{"formula": "amorphous InGaZnO4 with a low mass density of 5.24 g cm⁻³", "case": "Zn atom (bonded to 4 O; 3.97 Å from the defect) at an O vacancy (charge 0; the missing O was bonded to 2 In and 1 Ga; nearest metals In at 1.7 Å, In at 1.8 Å, Ga at 2.2 Å, Ga at 2.9 Å and In at 3.4 Å)", "xc": "LAK on r²SCAN geometries", "remark": "such values missed their lab check; a learned potential made the glass", "nuclear quadrupole coupling constant C_Q of ⁶⁷Zn [MHz]": 31.5}